Compound  Space group  Functional  Result
tetragonal BaAg2SiO4  I-42m  r2SCAN shifted to the HSE06 gap  refractive index at 589 nm (across c) 2.00; refractive index at 589 nm (along c) 1.98
orthorhombic Mg2Pt4Si3  Cmce  r2SCAN  formation energy -0.8 eV per atom